Computed values

a cluster of 5 Re atoms on the bare RuAl(110) surface (most stable structure located, not reacted with the substrate) was studied in DFT-PBEsol (remark: the same calculation in r2SCAN+rVV10 missed its lab check), where its energy released per atom when isolated adatoms aggregate into the cluster (positive if exothermic) equals 0.73 eV, its dissociation energy for loss of one atom as an isolated adatom equals 0.75 eV, its excess energy per atom relative to the bulk metal equals 1.55 eV, its cluster binding energy per atom with respect to atoms in vacuum (> 0 if bound) equals 7.24 eV and its fragmentation energy into adsorbed clusters of 3 and 2 atoms equals 1.76 eV.
Within HSE06+D3(BJ)//r²SCAN+rVV10, 6-atom Fe cluster supported on α-cristobalite SiO2(101) with a single-silanol density of 4.9 nm⁻² (most stable structure located, not reacted with the substrate) (remark: the same calculation in r2SCAN+rVV10 missed its lab check; may include a change of the surface itself; rests on an intact structure that is metastable against reacting with the surface) is found to have an energy released per atom when isolated adatoms aggregate into the cluster (positive if exothermic) of 1.21 eV, a cluster binding energy per atom with respect to atoms in vacuum (> 0 if bound) of 1.79 eV and a fragmentation energy into adsorbed clusters of 4 and 2 atoms of 3.50 eV.
Within r²SCAN+rVV10, a cluster of 4 Ti atoms on a MoSe2 monolayer (most stable structure located, not reacted with the substrate) (remark: this method missed its lab check; rests on an intact structure that is metastable against reacting with the surface) is found to have an energy released per atom when isolated adatoms aggregate into the cluster (positive if exothermic) of 1.02 eV, a dissociation energy for loss of one atom as an isolated adatom of 1.05 eV, an excess energy per atom relative to the bulk metal of 1.88 eV, a cluster binding energy per atom with respect to atoms in vacuum (> 0 if bound) of 2.99 eV and a fragmentation energy into adsorbed clusters of 2 and 2 atoms of 2.50 eV.
Sn_3 supported on β-Si3N4 (10-10) with 4.5 NH2 per nm² and 4.5 NH per nm² (most stable structure located, not reacted with the substrate) was studied in r²SCAN+rVV10 (remark: this method missed its lab check; may include a change of the surface itself), where its energy released per atom when isolated adatoms aggregate into the cluster (positive if exothermic) equals 0.82 eV and its dissociation energy for loss of one atom as an isolated adatom equals 1.15 eV.